Calculated properties

clean Ru(0001), surface Ru atom (bonded to 9 Ru, and to N of the adsorbate; 0.1 Å above the adsorbate-free surface's top heavy atom; one of 2 alike) beside the adsorbed product of the step NH2* → NH* + H* (earlier: NH2 is adsorbed alone), at a coverage of 0.99/nm²
functional: r2SCAN+rVV10
remark: the product may have lower forms
shortest Ru–Ru bond length: 2.59 Å
largest bond length d(Ru–Ru): 2.86 Å
substrate–adsorbate bond distance d(Ru–N): 2.00 Å